At the GFN1-xTB (tight binding) level, Co4GeSi3 (space group P2_1) (applied [100]–[010] shear of +4.5%) shows an energy relative to the unstrained structure of 4.836 meV/atom and a shear stress of 2.926 GPa.
According to DFT (LDA), A-type Y2O3 (space group P-3m1) (-1% biaxial strain in the (10-10) plane) has an energy relative to the unstrained structure of 1.334 meV/atom and an average in-plane stress (tensile positive) of -1.659 GPa.
According to PET-OMat-S+D3(BJ) (machine-learned potential), SnGeO3 (space group C2/m) (-1.5% biaxial strain parallel to (001)) has an energy relative to the unstrained structure of 4.070 meV/atom and an average in-plane stress (tensile positive) of -3.236 GPa.
According to DFT-PBEsol, BiRu2AsO6 (space group R3) (-0.5% biaxial strain in the (0001) plane) has an energy relative to the unstrained structure of 0.616 meV/atom and an average in-plane stress (tensile positive) of -1.593 GPa.